HISS gives Cs2Ca2H2Cl3F (space group Fmmm) an electron effective mass m* of 0.58 m₀.

GGA-PBEsol gives Ba1 Ge1 Ni1 (space group Cmce) a compression modulus of 58 GPa.

BEEF-vdW gives the point defect Pd_Au in As8 Au3 Ni1 (space group R-3) (x_Pd = 16.7%) a density of states N(E) averaged over approximately EF ± 0.4 eV of 0.403 states/eV per atom.

GGA-PBEsol predicts that Mn3Cr5Fe3Si5 (space group R3m) (remark: doubtful) has a ΔE_mix vs. Pm-3m Mn3Fe8Si5 and Pm-3m Mn3Cr8Si5 of -17.21 meV/atom, a Poisson's ratio (Voigt–Reuss–Hill average) of 0.339, a vL (polycrystal) of 6.586 km s⁻¹, a vt (polycrystal) of 3.248 km s⁻¹ and a Debye temperature from elastic wave velocities of 487.5 K.